At the r²SCAN+rVV10 level, a surface Ru atom (bonded to 9 Ru, and to S of the adsorbate; level with the adsorbate-free surface's top heavy atom; one of 2 alike) beside reacted HexSH (split into C6H13S (on Ru) and H (on Ru)) on bare Ru(0001) (coverage 0.99 per nm²) (remark: other products may be lower) shows a length of the shortest ruthenium–ruthenium bond of 2.59 Å, a maximum bond distance r_max(Ru–Ru) of 2.80 Å and a r(Ru_surf–S_ads) of 2.31 Å.